| Formula | Space group | Method | Shear modulus of elasticity [GPa] | Young's modulus [GPa] | Poisson's ratio | ρ [g/cm³] | Modulus of hydrostatic compression [GPa] | Universal anisotropy factor A$_{U}$ |
|---|---|---|---|---|---|---|---|---|
| orthorhombic Cu$_{2}$ZnO$_{3}$ | Pmmn | r2SCAN meta-GGA | 46.4 | 122 | 0.31 | 6.50 | 84.2 | 2.0 |